Computed values

## cubic Laves phase Au2Bi, under 1 GPa pressure
DFT-PBE results
lowest zone-center optical phonon frequency (negative if imaginary): 15.63 cm⁻¹

## rock-salt PbTe in Fm-3m, +1% biaxial strain in the (001) plane
DFT-PBEsol results
lowest zone-center optical phonon frequency (negative if imaginary): 30.42 cm⁻¹